Calculated properties

1. CeY4S7 (Cm): r²SCAN density 4.25 g/cm³, energy above competing phases -6 meV/atom, cohesive energy 5.84 eV/atom, states at Fermi level 0.21 per eV per atom
2. spinel cadmium selenochromite (Fd-3m, No. 227): r²SCAN density 5.60 g/cm³, energy above competing phases -25 meV/atom, cohesive energy 3.43 eV/atom; vs experiment: density = 5.675 g/cm³ (spinel, 298 K)
3. La2Ru (Pnma): r²SCAN density 7.51 g/cm³, energy above competing phases -31 meV/atom, cohesive energy 5.04 eV/atom, states at Fermi level 0.61 per eV per atom
4. vanadium iron boride V2FeB2 (P4/mbm, No. 127): r²SCAN density 6.36 g/cm³, energy above competing phases 49 meV/atom, cohesive energy 5.94 eV/atom, states at Fermi level 0.40 per eV per atom
5. Sr2GaSbS5 (Pnma): r2SCAN+rVV10 density 3.96 g/cm³, energy above competing phases 20 meV/atom, cohesive energy 4.24 eV/atom
6. HgCdTeS (R3m, No. 160): r2SCAN+rVV10 density 6.60 g/cm³, energy above competing phases 85 meV/atom, cohesive energy 2.30 eV/atom
7. KSbTeO6 (Imma, No. 74): r²SCAN density 4.88 g/cm³, energy above competing phases -79 meV/atom, cohesive energy 4.02 eV/atom
8. rubidium bismuth oxide RbBiO2 (C2/c, No. 15): r²SCAN density 6.34 g/cm³, energy above competing phases -27 meV/atom, cohesive energy 3.64 eV/atom
9. barium gold germanide BaAu3Ge (P4/nmm, No. 129): r²SCAN density 11.32 g/cm³, energy above competing phases -42 meV/atom, cohesive energy 3.82 eV/atom, states at Fermi level 0.49 per eV per atom
10. ZrS3 (zirconium trisulphide) (P2_1/m, No. 11): r2SCAN+U+rVV10 density 3.72 g/cm³, energy above competing phases -92 meV/atom; vs experiment: density = 3.66 g/cm³ (monoclinic, 298 K)
11. cesium silver antimonide Cs3Ag3Sb2 (R-3m, No. 166): r2SCAN+rVV10 density 5.54 g/cm³, cohesive energy 2.60 eV/atom
12. Mg2SnGeP4 (I-4, No. 82): r²SCAN density 3.21 g/cm³, energy above competing phases 7 meV/atom, cohesive energy 3.42 eV/atom